Within DFT-PBE, trigonal GaAl<sub>2</sub>P<sub>3</sub> in P3m1, No. 156 is found to have a formation energy of -0.56 eV per atom.
Within MACE-MPA-0 (machine-learned potential), trigonal ordered Ge<sub>0.75</sub>Sn<sub>0.25</sub>I<sub>2</sub> in P3m1, No. 156 (remark: doubtful: it includes the strain energy of another functional's geometry) is found to have a formation energy of -0.54 eV per atom.
Within DFT (LDA), monoclinic In<sub>3</sub>AlAs<sub>2</sub>Bi<sub>2</sub> in Cm, No. 8 (remark: doubtful: it includes the strain energy of another functional's geometry) is found to have a formation energy of -0.06 eV per atom.
Experimentally, Zn2SiO4 (R-3) has a formation enthalpy of -2.4233 eV/atom (298 K). Within DFT-PBE, tetragonal zinc orthosilicate in I4/mmm, No. 139 is found to have a formation energy of -1.57 eV per atom.
Within vdW-DF-C09, tetragonal Ba<sub>2</sub>BiNbO<sub>6</sub> in P4/mmm, No. 123 (remark: doubtful: it includes the strain energy of another functional's geometry) is found to have a formation energy of -2.64 eV per atom.
Within DFT-PBE, tetragonal SrNi<sub>2</sub>AuGe in P4/nmm, No. 129 is found to have a formation energy of -0.32 eV per atom.
Within DFT (LDA), monoclinic IrPt<sub>3</sub>Si<sub>4</sub> in Pm, No. 6 (remark: doubtful: it includes the strain energy of another functional's geometry) is found to have a formation energy of -0.73 eV per atom.
Within MACE-MPA-0 (machine-learned potential), Hf4SSe5Te2 in Pm (remark: doubtful: it includes the strain energy of another functional's geometry) is found to have a formation energy of -1.10 eV per atom.